First-principles data

According to LAK on r²SCAN geometries, tin-doped InP (F-43m) with a dopant concentration of 6.1×10²⁰ atoms/cm³ (3.12% of the phosphorus replaced) (periodic doping, neutral charge state, lattice vectors held at pristine r2SCAN+rVV10 values, SOC off) (remark: not checked against measurements; its carriers are neither clearly free nor bound) has a conduction-band shift ΔE_c relative to the undoped crystal, aligned at the host cores of 0.061 eV, an unfolded weight at the conduction band edge E_c of 94 %, a CBM weight on Sn of 0.6 % and a conduction band edge spin splitting (minority minus majority) of 0.013 eV.
According to LAK on r²SCAN geometries, cadmium-doped BAs (F-43m) with a dopant concentration of 5.7×10²⁰ atoms/cm³ (1.56% of the boron replaced) (periodically repeated neutral dopants, lattice constants fixed at the undoped r2SCAN values, no SOC) (remark: not checked against measurements; its carriers are neither clearly free nor bound) has a conduction-band shift ΔE_c relative to the undoped crystal, aligned at the host cores of 0.031 eV, an unfolded weight at the conduction band edge E_c of 97 % and a CBM weight on Cd of 0.9 %.
At the TASK on r²SCAN geometries level, cubic SiC (3C, F-43m) doped with 7.6×10²⁰ cm⁻³ Zn (1.56% of the Si sites) (periodically repeated neutral dopants, lattice constants fixed at the undoped r2SCAN values, no SOC) (remark: not checked against measurements) shows a conduction-band shift ΔE_c relative to the undoped crystal, aligned at the host cores of 0.079 eV, an unfolded weight at the conduction band edge E_c of 98 %, a CBM weight on Zn of 1.2 % and a conduction band edge spin splitting (minority minus majority) of 0.005 eV.
At the DFT (r2SCAN) level, GaN (space group P63mc) doped with 2.7×10²¹ cm⁻³ P (6.25% of the N sublattice) (periodically repeated neutral dopants, lattice constants fixed at the undoped r2SCAN values, no SOC) (remark: not checked against measurements) shows a conduction-band shift ΔE_c relative to the undoped crystal, aligned at the host cores of 0.093 eV, an unfolded weight at the conduction band edge E_c of 88 % and a CBM weight on P of 1.1 %.
At the TASK on r²SCAN geometries level, InAlP2 (space group P-4m2) with 12.5% of the In atoms replaced by C (1.4×10²¹ cm⁻³) (ordered alloy, charge-neutral dopants repeated periodically, cell at the pristine-host r2SCAN lattice, dopant site symmetry m (Cs), spin-orbit omitted) (remark: not checked against measurements; another form is close in energy, and other methods may prefer it) shows a conduction-band shift ΔE_c relative to the undoped crystal, aligned at the host cores of 0.065 eV, an unfolded weight at the conduction band edge E_c of 59 %, a CBM weight on C of 2.7 % and a conduction band edge spin splitting (minority minus majority) of -0.007 eV.
At the DFT (r2SCAN) level, InP (F-43m) with Sn on 1.56% of the P sites (3.1×10²⁰ cm⁻³) (periodic array of neutral dopants, at the undoped r2SCAN+rVV10 lattice, no spin-orbit coupling) (remark: not checked against measurements; its carriers are neither clearly free nor bound) shows a conduction-band shift ΔE_c relative to the undoped crystal, aligned at the host cores of 0.034 eV, an unfolded weight at the conduction band edge E_c of 98 %, a CBM weight on Sn of 0.3 % and a conduction band edge spin splitting (minority minus majority) of 0.003 eV.
According to LAK on r²SCAN geometries, bulk Si (Fd-3m) containing Zn_Si defects at a site fraction of 0.781% (3.9×10²⁰ cm⁻³) (periodically repeated neutral dopants, lattice constants fixed at the undoped r2SCAN values, no SOC) (remark: not checked against measurements; its carriers are neither clearly free nor bound) has a conduction-band shift ΔE_c relative to the undoped crystal, aligned at the host cores of 0.042 eV, an unfolded weight at the conduction band edge E_c of 99 %, a CBM weight on Zn of 0.4 % and a conduction band edge spin splitting (minority minus majority) of 0.003 eV.
At the LAK on r²SCAN geometries level, phosphorus-doped R3m InGaZnO4 with a dopant concentration of 1.4×10²¹ cm⁻³ (11.1% of the zinc sites) (crystal with separate Ga and Zn layers, neutral dopants in a periodic supercell, undoped r2SCAN lattice parameters, C_s site symmetry, without SOC) (remark: not checked against measurements; the host is distorted throughout the cell; another form is close in energy, and other methods may prefer it) shows a conduction-band shift ΔE_c relative to the undoped crystal, aligned at the host cores of 0.292 eV, an unfolded weight at the conduction band edge E_c of 66 % and a CBM weight on P of 10 %.